{"formula": "B-type O3Tb2", "xc": "r²SCAN shifted to the HSE06 gap", "index of refraction at 12° to the a-axis for a wavelength of 589 nm": 1.97, "refractive index (589 nm, 22° from c)": 2.01, "b-axis refractive index at 589 nm": 2.02, "experiment": "O3Tb2 (Ia-3): refractive index 1.94 (ceramic)"}
{"formula": "BrClCu2IK", "sg": "P21/m", "xc": "r²SCAN+rVV10 shifted to the HSE06 gap", "b-axis refractive index at 589 nm": 2.02, "refractive index (589 nm, 45° from c)": 2.02, "index of refraction at 24° to the a-axis for a wavelength of 589 nm": 2.10}
{"formula": "Cs2TlTiCl6 (cesium thallium titanium chloride)", "sg": "P-1", "xc": "r²SCAN+U+rVV10 shifted to the HSE06 gap", "refractive index (589 nm, 28° from c)": 1.84, "index of refraction at 37° to the a-axis for a wavelength of 589 nm": 1.85, "refractive index at 589 nm in a direction 57° from the b axis": 1.86}
{"formula": "Br2Se2Th", "sg": "C2/m", "xc": "r²SCAN+rVV10 shifted to the HSE06 gap", "refractive index (589 nm, 53° from c)": 2.20, "b-axis refractive index at 589 nm": 2.28, "index of refraction at 32° to the a-axis for a wavelength of 589 nm": 2.50}
{"formula": "O2Ti(H)", "xc": "r²SCAN shifted to the HSE06 gap", "ordinary index no at 589 nm (E ⊥ c)": 2.17, "refractive index at 589 nm for light polarized along c": 2.39, "experiment": "TiO2 (rutile, P42/mnm): refractive index 2.61 (at 589 nm, in the basal plane), refractive index 2.5 (at 266 nm, along c, 298 K, bulk)"}
{"formula": "Mo2NCl7", "sg": "P-1", "xc": "r²SCAN+U+rVV10 shifted to the HSE06 gap", "refractive index at 589 nm in a direction 35° from the b axis": 2.21, "refractive index (589 nm, 43° from c)": 2.37, "index of refraction at 34° to the a-axis for a wavelength of 589 nm": 2.42}
{"formula": "C10H14N2O4Se", "sg": "P21", "xc": "r²SCAN+rVV10 shifted to the HSE06 gap", "refractive index (589 nm, 17° from c)": 1.73, "b-axis refractive index at 589 nm": 1.77, "index of refraction at 17° to the a-axis for a wavelength of 589 nm": 1.85}
{"formula": "C6H5AgN2S", "sg": "P212121", "xc": "r²SCAN+rVV10 shifted to the HSE06 gap", "RI at 589 nm (along a)": 1.70, "b-axis refractive index at 589 nm": 2.10, "refractive index at 589 nm for light polarized along c": 1.86}